C16H2Br2F10N4 [P-1, #2] (pressurized to 4 GPa) was studied in rVV10, where its directionally averaged hole effective mass (harmonic mean) equals 2.421 m_e.
Within DFT-LDA, GeFBr [P21/m, #11] is found to have a directionally averaged hole effective mass (harmonic mean) of 0.587 m_e.
Rb2NaNbO4 [I-42m, #121] was studied in HSE06 hybrid DFT (remark: doubtful), where its directionally averaged hole effective mass (harmonic mean) equals 2.779 m_e.
Within AK13, RbK4CuBi2 [R-3m, #166] (remark: doubtful) is found to have a directionally averaged hole effective mass (harmonic mean) of 1.731 m_e.
Within DFT (PBEsol), SnZnSSe [P63mc, #186] is found to have a directionally averaged hole effective mass (harmonic mean) of 0.502 m_e.
Lu4Si3GeO14 [R-3m, #166] was studied in DFT (PBEsol), where its directionally averaged hole effective mass (harmonic mean) equals 1.409 m_e.
Cd5SeTe4 [I-4, #82] was studied in r2SCAN+D3(BJ), where its directionally averaged hole effective mass (harmonic mean) equals 0.211 m_e.
In4GaScN6 [P3, #143] (with the lattice vectors of In4GaAlN6) was studied in LAK, where its directionally averaged hole effective mass (harmonic mean) equals 0.547 m_e.